Simulation summary

formula & system & functional & remark & result \\
\hline
low-density non-crystalline InGaZnO$_4$ (mass density 5.24 g/cm³) & Zn atom (bonded to 4 O; 3.75 Å from the defect) at an O vacancy (charge 0; the missing O was bonded to 1 Ga and 2 Zn; nearest metals Ga at 1.6 Å, Zn at 1.7 Å, Zn at 2.1 Å, Zn at 2.9 Å and Ga at 3.0 Å) & HSE06 on r2SCAN geometries & such values missed their lab check; a learned potential made the glass; includes a lasting rearrangement of the glass; the sign means little, as η is near 1 & quadrupole coupling C_Q of ⁶⁷Zn -14.4 MHz \\
a-In–Ga–Zn–O with cation ratio In:Ga:Zn = 4:2:3 & Zn atom (bonded to 4 O at 1.91 to 2.09 Å), sample 6, generated by quenching, no defect introduced & LAK on r2SCAN geometries & such values missed their lab check; a learned potential made the glass & quadrupole coupling C_Q of ⁶⁷Zn -23.1 MHz \\
amorphous InZnO_x (In/Zn = 1/1) & Zn atom (bonded to 5 O; 2.51 Å from the defect) at interstitial H (charge +1; as a hydroxyl; nearest metals Zn at 2.2 Å, Zn at 2.4 Å, Zn at 2.5 Å, In at 2.6 Å and In at 2.7 Å) & LAK on r2SCAN geometries & such values missed their lab check; a learned potential made the glass; includes a lasting rearrangement of the glass & quadrupole coupling C_Q of ⁶⁷Zn 11.9 MHz \\
a-In–Ga–Zn–O with cation ratio In:Ga:Zn = 1:1:2 & Zn atom (bonded to 4 O; 3.01 Å from the defect) at an O vacancy holding one H (charge -1; as H on metal; the missing O was bonded to 2 Ga and 1 Zn; nearest metals Ga at 1.6 Å, Zn at 2.0 Å, In at 3.0 Å, Zn at 3.2 Å and Zn at 3.4 Å) & LAK on r2SCAN geometries & such values missed their lab check; a learned potential made the glass; it may ionize in a larger cell; metals trap two of the electrons, and in HSE06 such forms are almost never as stable as charge +1; includes a lasting rearrangement of the glass & quadrupole coupling C_Q of ⁶⁷Zn 32.6 MHz \\
a-In–Ga–Zn–O with cation ratio In:Ga:Zn = 1:1:4 & Zn atom (with a share of the trapped electrons; neighbours O at 1.96, 2.05 and 2.18 Å; nearest metal Zn at 2.57 Å; 1.5 Å from the defect) at an O vacancy (charge 0; the missing O was bonded to 1 In and 3 Zn; nearest metals Zn at 1.5 Å, Zn at 1.7 Å, In at 1.9 Å, Zn at 2.5 Å and Zn at 3.6 Å) & DFT (r2SCAN) & such values missed their lab check; a learned potential made the glass & quadrupole coupling C_Q of ⁶⁷Zn 28.5 MHz; field-gradient asymmetry η 0.55 \\
amorphous InZnO_x (In/Zn = 1/3) & Zn atom (bonded to 5 O; 3.91 Å from the defect) at interstitial H (charge +1; as a hydroxyl; nearest metals Zn at 2.1 Å, Zn at 2.4 Å, In at 2.6 Å, In at 2.7 Å and Zn at 2.7 Å) & LAK on r2SCAN geometries & such values missed their lab check; a learned potential made the glass; includes a lasting rearrangement of the glass & quadrupole coupling C_Q of ⁶⁷Zn -21.5 MHz \\
a-In–Ga–Zn–O with cation ratio In:Ga:Zn = 5:1:3 & Zn atom (bonded to 4 O at 1.90 to 2.01 Å), sample 2, generated by quenching, no defect introduced & DFT (r2SCAN) & such values missed their lab check; a learned potential made the glass & quadrupole coupling C_Q of ⁶⁷Zn 16.8 MHz; field-gradient asymmetry η 0.27 \\
a-In–Ga–Zn–O with cation ratio In:Ga:Zn = 2:1:1 & Zn atom (bonded to 4 O; 3.34 Å from the defect) at an O vacancy (charge +2; the missing O was bonded to 1 In and 2 Ga; nearest metals In at 2.0 Å, Ga at 2.6 Å, Ga at 2.7 Å, Zn at 3.1 Å and Zn at 3.3 Å) & HSE06 on r2SCAN geometries & such values missed their lab check; a learned potential made the glass & quadrupole coupling C_Q of ⁶⁷Zn -35.3 MHz \\